Ti₃O₇H₂ in C2/m
functional: r2SCAN+rVV10
theoretical density: 3.12 g cm⁻³

SnVCo₂ in Fm-3m
functional: r2SCAN meta-GGA
theoretical density: 8.95 g cm⁻³

ZnFe₂MnC in P4/mmm
functional: r2SCAN meta-GGA
theoretical density: 7.00 g cm⁻³

NiZnF₅ in C2/c
functional: r2SCAN+U
remark: elastically unstable
theoretical density: 4.47 g cm⁻³

Sn₂ZnAuBa in I-4m2
functional: r2SCAN meta-GGA
theoretical density: 8.05 g cm⁻³

RhHgF₆ in R-3
functional: r2SCAN meta-GGA
theoretical density: 6.19 g cm⁻³

Mg₅Sb₄ in Cmce
functional: r2SCAN meta-GGA
theoretical density: 4.52 g cm⁻³

SnGa₆Mg in P4/mmm
functional: r2SCAN meta-GGA
remark: elastically unstable
theoretical density: 6.06 g cm⁻³